Q: What does r2SCAN meta-GGA give for orthorhombic Ca₂(PO₄)Br in Pbcm?
A: The VB1–VB2 splitting is 0.00 eV.

Task: estimate the r2SCAN+rVV10 result for orthorhombic Ba₄PbBr₁₀ in Immm.
Answer: VB1–VB2 splitting 0.00 eV

Q: What does r2SCAN meta-GGA give for orthorhombic BaCuAlP₂ in Cmme?
A: The VB1–VB2 splitting is 0.31 eV.

Task: estimate the r2SCAN meta-GGA result for monoclinic Pb₂ZrTiO₆ (lead zirconate titanate 50/50) in Pm.
Answer: VB1–VB2 splitting 0.00 eV

Q: What does r2SCAN+rVV10 give for tetragonal CuIn₂PSe₂ in I4̄m2?
A: The VB1–VB2 splitting is 0.00 eV.

Task: estimate the r2SCAN+rVV10 result for monoclinic K₆HBr₅ in C2/m.
Answer: VB1–VB2 splitting 1.30 eV

Task: estimate the r2SCAN+rVV10 result for tetragonal Tl₅Te₂Cl in I4/mcm.
Answer: VB1–VB2 splitting 0.21 eV

Q: What does r2SCAN+rVV10 give for monoclinic Ag₂Cd₃Cl₈ in C2/m?
A: The VB1–VB2 splitting is 0.00 eV.

Task: estimate the r2SCAN meta-GGA result for monoclinic Ca₂LaSbO₆ in Pc.
Answer: VB1–VB2 splitting 0.00 eV

Q: What does r2SCAN+rVV10 give for orthorhombic BeBrCl in Ima2?
A: The VB1–VB2 splitting is 0.06 eV.

Q: What does r2SCAN+rVV10 give for monoclinic Na₂Ca₃CeSe₆ in C2/m?
A: The VB1–VB2 splitting is 0.00 eV.

Q: What does r2SCAN meta-GGA give for Li4BeF6 in Cc?
A: The VB1–VB2 splitting is 0.00 eV.